{"formula": "dissociation of MoO2I2* into MoO2I* and I* on Si-terminated hexagonal MoSi2(10-11)", "xc": "harmonic transition-state theory on rev-vdW-DF2", "remark": "this method missed its lab check on barriers; it probably has a faster way to split", "log10 k_fwd (s⁻¹) at 200 °C": 11.8, "log10 k_fwd (s⁻¹) at 300 °C": 11.9, "log10 k_fwd (s⁻¹) at 400 °C": 11.9, "log10 of the reaction probability per gas-surface collision at 300 °C": 0.0}
{"formula": "reaction MoCp(CO)2* → Mo(CO)2* + (Cp)* on Mo(110) precovered with 11.4 O per nm²", "case": "1.75 nm² of surface per periodic cell", "xc": "harmonic transition-state theory on RPBE//rev-vdW-DF2", "remark": "the layer has a lower arrangement that the search missed; the barrier may be far too high, as the path may not begin at the reactant's lowest pose", "log10 k_fwd (s⁻¹) at 200 °C": -27.4, "log10 k_fwd (s⁻¹) at 300 °C": -19.9, "log10 k_fwd (s⁻¹) at 400 °C": -14.6}
{"formula": "SiF2I2(a) → SiFI2(a) + F(a) on the Si-terminated (112) face of the tetragonal polymorph of WSi2", "xc": "harmonic transition-state theory on rev-vdW-DF2", "remark": "this method missed its lab check on barriers; a lower path, on which other bonds change too, may exist", "log10 k_fwd (s⁻¹) at 200 °C": 5.4, "log10 k_fwd (s⁻¹) at 300 °C": 6.8, "log10 k_fwd (s⁻¹) at 400 °C": 7.7, "log10 of the reaction probability per gas-surface collision at 300 °C": -5.8}
{"formula": "NH* dissociation to H* and N* on the Si-terminated CoSi2(111) surface", "xc": "harmonic transition-state theory on RPBE//rev-vdW-DF2", "log10 k_fwd (s⁻¹) at 200 °C": -3.2, "log10 k_fwd (s⁻¹) at 300 °C": -0.4, "log10 k_fwd (s⁻¹) at 400 °C": 1.7}
{"formula": "the reaction Rh(CH3NC(CH3)NCH2)(CO)2* → Rh(CO)2* + CH3NC(CH3)NCH2* on Rh(111)", "xc": "harmonic transition-state theory on rev-vdW-DF2", "remark": "this method missed its lab check on barriers; a bond is so stretched that an adsorbate may be little more than its pieces; a ligand is bound by another atom than usual", "log10 k_fwd (s⁻¹) at 200 °C": 10.3, "log10 k_fwd (s⁻¹) at 300 °C": 11.1, "log10 k_fwd (s⁻¹) at 400 °C": 11.7}
{"formula": "the reaction Al(CH2CHCH2)(N(CH3)2)* → Al(CH2CHCH2)* + N(CH3)2* on Al/Ir-terminated IrAl(110)", "xc": "harmonic transition-state theory on optB88-vdW//rev-vdW-DF2", "remark": "the same calculation in rev-vdW-DF2 missed its lab check on barriers", "log10 k_fwd (s⁻¹) at 200 °C": 3.1, "log10 k_fwd (s⁻¹) at 300 °C": 5.1, "log10 k_fwd (s⁻¹) at 400 °C": 6.4, "log10 kb (s⁻¹ per site, unit coverages) at 300 °C": 12.0}
{"formula": "HCl* + O* → OH* + Cl* on NiAl (110), mixed Al–Ni terminated surface", "xc": "harmonic transition-state theory on optB88-vdW//rev-vdW-DF2", "remark": "the same calculation in rev-vdW-DF2 missed its lab check on barriers; a lower minimum lies just before the saddle", "log10 of the forward rate constant in site⁻¹ s⁻¹ at 200 °C and unit coverages": 12.1, "log10 of the forward rate constant in site⁻¹ s⁻¹ at 300 °C and unit coverages": 12.0, "log10 of the forward rate constant in site⁻¹ s⁻¹ at 400 °C and unit coverages": 11.9}
{"formula": "CH3CH* + O* → CH2CH* + OH* on Ir(111)", "xc": "harmonic transition-state theory on r²SCAN+rVV10//rev-vdW-DF2", "remark": "the same calculation in rev-vdW-DF2 missed its lab check on barriers", "log10 of the forward rate constant in site⁻¹ s⁻¹ at 200 °C and unit coverages": 2.3, "log10 of the forward rate constant in site⁻¹ s⁻¹ at 300 °C and unit coverages": 4.1, "log10 of the forward rate constant in site⁻¹ s⁻¹ at 400 °C and unit coverages": 5.4, "log10 kb (s⁻¹ per site, unit coverages) at 300 °C": 3.7}
{"formula": "the reaction BH2OC(CF3)(CHC(CF3)(O))* → BHOC(CF3)(CHC(CF3)(O))* + H* on Cu(111)", "xc": "harmonic transition-state theory on r²SCAN+rVV10//rev-vdW-DF2", "remark": "the same calculation in rev-vdW-DF2 missed its lab check on barriers", "log10 k_fwd (s⁻¹) at 200 °C": 11.3, "log10 k_fwd (s⁻¹) at 300 °C": 11.7, "log10 k_fwd (s⁻¹) at 400 °C": 12.0, "log10 kb (s⁻¹ per site, unit coverages) at 300 °C": 10.7, "log10 of the reaction probability per gas-surface collision at 300 °C": 0.0}
{"formula": "the reaction cyclo[C(CHCH)CHCHCHCH]* → cyclo[C(CHC)CHCHCHCH]* + H* on Ru(0001)", "xc": "harmonic transition-state theory on RPBE//rev-vdW-DF2", "log10 k_fwd (s⁻¹) at 200 °C": 10.2, "log10 k_fwd (s⁻¹) at 300 °C": 10.8, "log10 k_fwd (s⁻¹) at 400 °C": 11.2, "log10 kb (s⁻¹ per site, unit coverages) at 300 °C": 8.0}
{"formula": "the reaction SiH2F* → SiH2* + F* on Co/Si-terminated CoSi(100)", "xc": "harmonic transition-state theory on RPBE//rev-vdW-DF2", "log10 k_fwd (s⁻¹) at 200 °C": 6.8, "log10 k_fwd (s⁻¹) at 300 °C": 7.8, "log10 k_fwd (s⁻¹) at 400 °C": 8.5, "log10 kb (s⁻¹ per site, unit coverages) at 300 °C": 10.4}
{"formula": "CH2* + O* → CH* + OH* on W(110)", "xc": "harmonic transition-state theory on rev-vdW-DF2", "remark": "this method missed its lab check on barriers", "log10 of the forward rate constant in site⁻¹ s⁻¹ at 200 °C and unit coverages": 1.2, "log10 of the forward rate constant in site⁻¹ s⁻¹ at 300 °C and unit coverages": 3.3, "log10 of the forward rate constant in site⁻¹ s⁻¹ at 400 °C and unit coverages": 4.8, "log10 kb (s⁻¹ per site, unit coverages) at 300 °C": 7.0}
{"formula": "the reaction CH3CHNCH3* → CH3CNCH3* + H* on Al-terminated RuAl(100)", "xc": "harmonic transition-state theory on r²SCAN+rVV10//rev-vdW-DF2", "remark": "the same calculation in rev-vdW-DF2 missed its lab check on barriers", "log10 k_fwd (s⁻¹) at 200 °C": 9.5, "log10 k_fwd (s⁻¹) at 300 °C": 10.2, "log10 k_fwd (s⁻¹) at 400 °C": 10.7, "log10 kb (s⁻¹ per site, unit coverages) at 300 °C": 8.7, "log10 of the reaction probability per gas-surface collision at 300 °C": 0.0}
{"formula": "CH3C(CH3)NH(ads) → CH3C(CH3)N(ads) + H(ads) on ε-TaN(10-11) (N termination)", "xc": "harmonic transition-state theory on rev-vdW-DF2", "remark": "this method missed its lab check on barriers", "log10 k_fwd (s⁻¹) at 200 °C": -0.9, "log10 k_fwd (s⁻¹) at 300 °C": 1.6, "log10 k_fwd (s⁻¹) at 400 °C": 3.4, "log10 kb (s⁻¹ per site, unit coverages) at 300 °C": -3.0, "log10 of the reaction probability per gas-surface collision at 300 °C": 0.0}
{"formula": "the reaction CH3C(CH)O* → CH3C(C)O* + H* on Co(0001)", "xc": "harmonic transition-state theory on rev-vdW-DF2", "remark": "this method missed its lab check on barriers", "log10 k_fwd (s⁻¹) at 200 °C": 7.9, "log10 k_fwd (s⁻¹) at 300 °C": 8.9, "log10 k_fwd (s⁻¹) at 400 °C": 9.7, "log10 kb (s⁻¹ per site, unit coverages) at 300 °C": 8.9}
{"formula": "SiICH2CHCH2_ad → SiCH2CHCH2_ad + I_ad on IrSi (011) (Si-terminated, axes b < a < c)", "xc": "harmonic transition-state theory on r²SCAN+rVV10//rev-vdW-DF2", "remark": "the same calculation in rev-vdW-DF2 missed its lab check on barriers", "log10 k_fwd (s⁻¹) at 200 °C": 6.9, "log10 k_fwd (s⁻¹) at 300 °C": 7.9, "log10 k_fwd (s⁻¹) at 400 °C": 8.6, "log10 kb (s⁻¹ per site, unit coverages) at 300 °C": 10.2}
{"formula": "elementary step TiNCl2* → TiCl2* + N* over the TiN(100) facet terminated by both nitrogen and titanium", "xc": "harmonic transition-state theory on optB88-vdW//rev-vdW-DF2", "remark": "the same calculation in rev-vdW-DF2 missed its lab check on barriers", "log10 k_fwd (s⁻¹) at 200 °C": -18.2, "log10 k_fwd (s⁻¹) at 300 °C": -12.7, "log10 k_fwd (s⁻¹) at 400 °C": -8.9, "log10 kb (s⁻¹ per site, unit coverages) at 300 °C": 11.2}
{"formula": "Al(CH3CH(CH2)CH3)2Cl* → Al(CH3CH(CH2)CH3)Cl* + CH3CH(CH2)CH3* on the Al/Sc-terminated Al3Sc(111) surface", "xc": "harmonic transition-state theory on r²SCAN+rVV10//rev-vdW-DF2", "remark": "the same calculation in rev-vdW-DF2 missed its lab check on barriers", "log10 k_fwd (s⁻¹) at 200 °C": 6.1, "log10 k_fwd (s⁻¹) at 300 °C": 7.2, "log10 k_fwd (s⁻¹) at 400 °C": 8.1, "log10 kb (s⁻¹ per site, unit coverages) at 300 °C": 6.1, "log10 of the reaction probability per gas-surface collision at 300 °C": 0.0}
{"formula": "the reaction CH2CHC(O)CHCHCHCH* → CH2CHC(O)CHCHCHC* + H* on Ni(111)", "xc": "harmonic transition-state theory on rev-vdW-DF2", "remark": "this method missed its lab check on barriers; close to its periodic image, so may depend on the cell's size", "log10 k_fwd (s⁻¹) at 200 °C": 8.4, "log10 k_fwd (s⁻¹) at 300 °C": 9.2, "log10 k_fwd (s⁻¹) at 400 °C": 9.9, "log10 kb (s⁻¹ per site, unit coverages) at 300 °C": 8.1}
{"formula": "Al(C2H5)3Br* -> Al(C2H5)3* + Br* on γ-TiAl(110) with Al termination", "xc": "harmonic transition-state theory on RPBE//rev-vdW-DF2", "log10 k_fwd (s⁻¹) at 200 °C": 8.4, "log10 k_fwd (s⁻¹) at 300 °C": 9.3, "log10 k_fwd (s⁻¹) at 400 °C": 9.8, "log10 kb (s⁻¹ per site, unit coverages) at 300 °C": 12.2}
{"formula": "reaction Al(dmap)(CH3)2* → Al(dmap)(CH3)* + CH3* on Al-terminated θ-CuAl2(001)", "case": "dmap: 1-dimethylamino-2-propoxide", "xc": "harmonic transition-state theory on r²SCAN+rVV10//rev-vdW-DF2", "remark": "the same calculation in rev-vdW-DF2 missed its lab check on barriers", "log10 k_fwd (s⁻¹) at 200 °C": 8.8, "log10 k_fwd (s⁻¹) at 300 °C": 9.4, "log10 k_fwd (s⁻¹) at 400 °C": 9.8, "log10 kb (s⁻¹ per site, unit coverages) at 300 °C": 8.4, "log10 of the reaction probability per gas-surface collision at 300 °C": 0.0}
{"formula": "the reaction Al(Me-amd)Cl2* → AlCl2* + Me-amd* on Al/Co-terminated CoAl(110)", "case": "Me-amd: N,N'-dimethylacetamidinate", "xc": "harmonic transition-state theory on rev-vdW-DF2", "remark": "this method missed its lab check on barriers", "log10 k_fwd (s⁻¹) at 200 °C": 11.1, "log10 k_fwd (s⁻¹) at 300 °C": 11.4, "log10 k_fwd (s⁻¹) at 400 °C": 11.7, "log10 kb (s⁻¹ per site, unit coverages) at 300 °C": 11.3, "log10 of the reaction probability per gas-surface collision at 300 °C": 0.0}
{"formula": "reaction Ni(CH2CHCH2)(Cp)* → Ni(Cp)* + CH2CHCH2* on Ni/Si-terminated NiSi(111)", "xc": "harmonic transition-state theory on optB88-vdW//rev-vdW-DF2", "remark": "the same calculation in rev-vdW-DF2 missed its lab check on barriers", "log10 k_fwd (s⁻¹) at 200 °C": 8.7, "log10 k_fwd (s⁻¹) at 300 °C": 9.6, "log10 k_fwd (s⁻¹) at 400 °C": 10.2, "log10 kb (s⁻¹ per site, unit coverages) at 300 °C": -11.9, "log10 of the reaction probability per gas-surface collision at 300 °C": 0.0}
{"formula": "the reaction H2* + Cl* → HCl* + H* on Si/Ti-terminated C54-TiSi2(131) (axes a < b < c)", "xc": "harmonic transition-state theory on rev-vdW-DF2", "remark": "this method missed its lab check on barriers; freeing the products takes more than this barrier; a reactant or product has no intact minimum", "log10 of the forward rate constant in site⁻¹ s⁻¹ at 200 °C and unit coverages": -4.0, "log10 of the forward rate constant in site⁻¹ s⁻¹ at 300 °C and unit coverages": -1.3, "log10 of the forward rate constant in site⁻¹ s⁻¹ at 400 °C and unit coverages": 0.6}
{"formula": "the reaction CHC* → C2* + H* on Si-terminated TaSi2(10-12)", "xc": "harmonic transition-state theory on optB88-vdW//rev-vdW-DF2", "remark": "the same calculation in rev-vdW-DF2 missed its lab check on barriers", "log10 k_fwd (s⁻¹) at 200 °C": -3.6, "log10 k_fwd (s⁻¹) at 300 °C": -0.6, "log10 k_fwd (s⁻¹) at 400 °C": 1.5, "log10 kb (s⁻¹ per site, unit coverages) at 300 °C": 5.2}
{"formula": "MoONCl2* → MoOCl2* + N* on the Mo/N-terminated β-Mo2N(001) surface", "xc": "harmonic transition-state theory on rev-vdW-DF2", "remark": "this method missed its lab check on barriers", "log10 k_fwd (s⁻¹) at 200 °C": -4.7, "log10 k_fwd (s⁻¹) at 300 °C": -1.5, "log10 k_fwd (s⁻¹) at 400 °C": 0.7, "log10 kb (s⁻¹ per site, unit coverages) at 300 °C": -0.4}
{"formula": "the reaction CH2CNCH2* → CH2CN* + CH2* on Si-terminated NiSi2(111)", "xc": "harmonic transition-state theory on rev-vdW-DF2", "remark": "this method missed its lab check on barriers", "log10 k_fwd (s⁻¹) at 200 °C": 4.1, "log10 k_fwd (s⁻¹) at 300 °C": 5.9, "log10 k_fwd (s⁻¹) at 400 °C": 7.2, "log10 kb (s⁻¹ per site, unit coverages) at 300 °C": 5.0}
{"formula": "SiCl3I(a) → SiCl3(a) + I(a) on the Si-terminated (110) face of Mo3Si", "xc": "harmonic transition-state theory on r²SCAN+rVV10//rev-vdW-DF2", "remark": "the same calculation in rev-vdW-DF2 missed its lab check on barriers; an adsorbed state has a lower form, perhaps behind a barrier; DFT didn't follow the whole path", "log10 k_fwd (s⁻¹) at 200 °C": 10.5, "log10 k_fwd (s⁻¹) at 300 °C": 10.8, "log10 k_fwd (s⁻¹) at 400 °C": 11.1}
{"formula": "MoCl3(a) → MoCl2(a) + Cl(a) on the Si-terminated (110) face of Mo5Si3", "xc": "harmonic transition-state theory on optB88-vdW//rev-vdW-DF2", "remark": "the same calculation in rev-vdW-DF2 missed its lab check on barriers", "log10 k_fwd (s⁻¹) at 200 °C": 5.3, "log10 k_fwd (s⁻¹) at 300 °C": 6.5, "log10 k_fwd (s⁻¹) at 400 °C": 7.4, "log10 kb (s⁻¹ per site, unit coverages) at 300 °C": 5.2}
{"formula": "reaction Ti(CH3)F3* + H* → TiF3* + CH4* on Al-terminated Al3Ti(110)", "xc": "harmonic transition-state theory on RPBE//rev-vdW-DF2", "log10 of the forward rate constant in site⁻¹ s⁻¹ at 200 °C and unit coverages": 6.4, "log10 of the forward rate constant in site⁻¹ s⁻¹ at 300 °C and unit coverages": 7.7, "log10 of the forward rate constant in site⁻¹ s⁻¹ at 400 °C and unit coverages": 8.7, "log10 kb (s⁻¹ per site, unit coverages) at 300 °C": 2.7}